DFT results

- Sr<sub>2</sub>Si<sub>2</sub>Se<sub>5</sub> (P2<sub>1</sub>/c, No. 14), S incorporated on the Se sublattice, site 4e at 0.09 0.08 0.94, in the growth that favours it most: r²SCAN+rVV10 with HSE06 band edges (remark: further charges may be stable) formation energy ΔE<sub>f</sub> with the Fermi level at the center of the bandgap 0.03 eV